Compound & System & Method & Remark & Share of the conduction band edge on V [%] & Spin splitting of the conduction band edge (minority minus majority) [eV] \\
\hline
V-doped 4H-SiC (P6₃mc, 3.0×10²¹ cm⁻³, 6.25% of Si sites substituted) & periodic array of neutral dopants, site beside 4 C (quasi-cubic), at the undoped r2SCAN lattice, no spin-orbit coupling & HSE06 on r2SCAN geometries & not checked against measurements & 18 & 0.012 \\